DFT results

monoclinic hafnium dioxide, substitutional zirconium impurity at the hafnium site, charge -1, spin 1/2, about C1 symmetry, nucleus: Hf with 7 O at 2.05 to 2.25 Å, 5.77 Å from the atom with the most spin by DD-PBE0 on HSE06 geometries (remark: hardly checked against measurements for such a metal; the orbital term is left out, and may be large; the isotropic part lacks core polarization) → isotropic component of the ¹⁷⁷Hf hyperfine tensor 9.02 MHz, ¹⁷⁷Hf anisotropic hyperfine parameter b (A∥ = a + 2b) -0.24 MHz